First-principles data

formula  space group  case  functional  remark  E_form [eV]
Cd2Zn5S5Se2  R3m  neutral O interstitial, 42-atom cell, from the pure elements  DFT (LDA)  doubtful: it includes the strain energy of another functional's geometry  -0.26
TaTi3C4  Cmmm  neutral Ti vacancy (site 1 of 2), 32-atom cell, from the pure elements  DFT (r2SCAN)  doubtful: the cell's symmetry or starting geometry may have kept it from a lower structure  8.15
La6GeAs3S2  P-1  neutral native S interstitial, 36-atom simulation cell, with respect to the elemental phases  DFT (r2SCAN)  -  -0.56
Ca2Cu3AlGe4  P-4m2  neutral Ge-on-Cu antisite defect (8-fold site), 30-atom simulation cell, with respect to the elemental phases  PET-OMat-S (machine-learned potential)  -  0.93